Simulation summary

* antipolar orthorhombic (Pbca) Hf0.5Zr0.5O2 with Ba on 3.12% of the cation sites and compensating vacancies on 1.56% of the O sites, clamped to the polar phase's (001) plane at 0% biaxial strain, in its own lowest orientation, one quasi-random Zr16Hf15BaO63 cell: r²SCAN+rVV10 O effective coordination number 3.3, mean interatomic distance from O to its bonded neighbors 2.139 angstrom
* bare Rh(111) surface, band of the Rh-N stretch of NH2 bonded to N and Rh (mixed with the skeletal bend at NH bonded to N and two Rh; one mode per cell) at the reacting site after the step N2H4 → NHNH2* + H* (N2H4 dissociates at a bond to H), cell area 1.0 nm²: DFT-PBEsol (remark: such values missed their lab check in r2SCAN+rVV10; the product may have lower forms) band position (harmonic approximation) 423 cm-1
* hydroxylated wurtzite ZnO(0001) surface with 5.6 OH per nm² in bridge sites, Al atom (in C2H6Al; bonded to 2 C, and to 2 O of the surface) of reacted AlMe3 (split into C2H6Al (on O) and CH3 (on Zn)), 0.92 nm⁻² coverage: PBEsol ΔSCF on r²SCAN+rVV10 geometries (remark: not checked against measurements; the slab has an unscreened polarization field; other products may be lower) Al 2p3/2 binding energy shift relative to Al bonded to 3 C in gas-phase trimethylaluminum -3.27 eV
* a-GaZnO (Ga:Zn = 1:5), Zn atom (bonded to 4 O at 1.94 to 2.04 Å) (the higher in coupling of 2 such), melt-quench model no. 6, without defects: DFT-r2SCAN (remark: such values missed their lab check; a learned potential made the glass) C_Q(⁶⁷Zn) 16.2 MHz, quadrupolar asymmetry parameter η_Q 0.69
* reaction AlCpI* → AlI* + (Cp)* on Al-terminated D023-ZrAl3(110): rev-vdW-DF2 r(Al···C) of the scissile bond in the transition structure 2.61 angstrom, absolute value of the transition-state imaginary frequency, frozen slab 24 cm-1, net adsorbate charge at the transition state from Bader analysis -0.95 e, zero-point energy correction to the forward activation energy -0.03 eV
* bare (-111)-oriented monoclinic ZrO2 surface, ordered monolayer of the alcohol C10H5F17O (R-OH → RO* + H*, R = 1H,1H,2H,2H-perfluorodecyl, H* on a surface anion), molecular coverage 3.38 nm⁻², 3 per periodic cell: rev-vdW-DF2 (remark: this kind of calculation missed its lab check; such tilts were far too large; protons moved, so the layer isn't quite the equation's product) avg. tail tilt vs. surface normal 35 degrees
* stibnite Sb2S3 (space group #62), substitutional Y impurity at the Sb site, 4c site, 5-fold coordinated by sulfur, average site–S distance 2.70 Å: r²SCAN+rVV10 Q_Bader(Y), q = +2 2.02 e, Q_Bader(Y), q = 0 2.03 e, Q_Bader(Y), q = -2 2.00 e
* 4H-SiC, S–vacancy defect pair (S_{C}–v_{Si}), 4H polytype, charge -2, on the Si site with 4 C at 1.88 to 1.89 Å and the C site with 4 Si at 1.88 to 1.90 Å, atom: S with 3 Si at 2.17 to 2.19 Å, part of the defect: DFT-r2SCAN ground-state Bader charge of S -1.44 e
* m-Hf0.5Zr0.5O2 (111) slab in vacuum (P21/c, 5 cation layers), ordering: alternating Hf/Zr planes, surface substitution: O → 2 F, substitutions per face per cell: 4, cell area: 49 Å²: r²SCAN+rVV10 (remark: not checked against measurements; the k-mesh can miss a band edge) E_vac − E_CBM(bulk) averaged over both faces 5.58 eV
* bare NiAl(110), C atom (bonded to H and 2 C; one of 5 alike) of intact adsorbed aniline, coverage 1.08 per nm²: r²SCAN ΔSCF on r²SCAN+rVV10 geometries (remark: not checked against measurements) core-level C 1s binding-energy shift (relative to C bonded to H and 2 C in gaseous aniline, a mean over 5 such atoms, after adding the adsorbate-free surface's work function) -0.40 eV, initial-state part of the C 1s shift (relative to C bonded to H and 2 C in gaseous aniline, a mean over 5 such atoms, after adding the adsorbate-free surface's work function) 1.64 eV, final-state (screening) part of the C 1s shift (relative to C bonded to H and 2 C in gaseous aniline, a mean over 5 such atoms, after adding the adsorbate-free surface's work function) -2.04 eV
* CH2CHCH adsorbed on Ni-terminated δ-Ni2Si(100) (axes b < a < c) precovered with 8.6 SiCl per nm², 1.05 nm² cell: RPBE//rev-vdW-DF2 (remark: the same calculation in rev-vdW-DF2 missed its lab check on clean surfaces; the surface itself rearranges; the layer rearranges into a higher form than its reference, and a lower one may exist; the layer has a lower arrangement that the search missed) formation energy referenced to gas-phase CH4 and H2 7.88 eV, adsorption energy difference from the bare surface (positive if weaker) 4.03 eV
* Cu (space group #225), ordered alloy formed by replacing 1 out of every 16 Cu atoms with Sc, neutral Cu15Sc cell with Im-3m symmetry, [110] tension, lateral contraction and shears free to relax: DFT-r2SCAN elastic strain energy per atom under a tensile strain of 1% 0.5 meV/atom, elastic strain energy per atom under a tensile strain of 2.5% 2.6 meV/atom, elastic strain energy per atom under a tensile strain of 3.8% 5.3 meV/atom, elastic strain energy per atom under a tensile strain of 4.4% 6.9 meV/atom, elastic strain energy per atom under a tensile strain of 5% 8.6 meV/atom, elastic strain energy per atom under a tensile strain of 6.2% 12.1 meV/atom
* GeH2(OH)-GeH3 as a germanium cluster model, Ge-Ge bond oxidized by H2O2(aq) with NH3(aq), 3 extra explicit H2O, preassociated etchant at 1 mol/L, concerted oxidation: ωB97M-V/C-PCM//B3LYP-D4 (remark: this method missed its lab check; ωB97M-V's barriers for Ge and SiGe are far above those from measured etch rates) largest free energy barrier at 25 °C measured from the reactants or any preceding minimum 109.0 kJ mol⁻¹, log10 of the pseudo-first-order Eyring rate constant per bond in s⁻¹ at 25 °C and 1 mol/L preassociated etchant -6.3
* β-Si3N4 (space group P63/m), Si on N's site next to Ti on Si's site, charge +2, spin 3/2, on the N site with 3 Si at a mean 1.74 Å, about Cs symmetry, nucleus: Si with 4 N at 1.72 to 1.79 Å, 3.5 Å from the atom with the most spin, mean of 2 alike: DFT-HSE06 (remark: the ground state is unsure) spin density integrated over the atom's Voronoi cell 0.004 electrons, local s-channel spin population (PAW-sphere projection) 0.002 electrons, p-orbital spin population in the atom's PAW sphere 0.002 electrons
* MoN (space group #62), P interstitial migration, P on the N site with that atom kicked out in the ground state, along the fastest diffusion direction, [001], PH3 and H2 at 1 bar each, assuming a dilute solution and no compound formation: r²SCAN + harmonic transition-state theory (remark: not checked against measurements; the defect's cell may have distorted, which slightly raises its energy; the small cell strains the interstitial, raising its energy; the small cell strains the saddle, raising its energy; one saddle of the network is mostly a move of host atoms, with an assumed prefactor; a lower path may have been missed; reaching this path from the most stable site may cost more) log₁₀[Φ/(atoms m⁻¹ s⁻¹)] at 100 °C -82.3, log₁₀[Φ/(atoms m⁻¹ s⁻¹)] at 400 °C -35.4, log₁₀[Φ/(atoms m⁻¹ s⁻¹)] at 800 °C -13.6
* amorphous In-Ga-Zn oxide (In:Ga:Zn = 2:1:2), O atom (bonded to 2 In and 1 Zn; 3.86 Å from the defect) at an O vacancy (charge +2; the missing O was bonded to 2 In and 1 Ga; nearest metals Ga at 2.0 Å, In at 2.2 Å, In at 2.5 Å, Ga at 3.3 Å and Zn at 3.6 Å): HSE06 on r²SCAN geometries (remark: such values missed their lab check; a learned potential made the glass; includes a lasting rearrangement of the glass) ¹⁷O quadrupole coupling C_Q (eQV_zz/h) 2.01 MHz